Simulation summary

[HSEsol] Nb₂Ta₂CN₃ [Cm]: DOS near E_F (about ±0.2 eV) = 0.256 states/eV per atom
[r2SCAN+D3(BJ)] LaH₂Br [R3̄m], strained +2.25% in shear between [112̄0] and [0001]: effective mass of electrons = 2.32 mₑ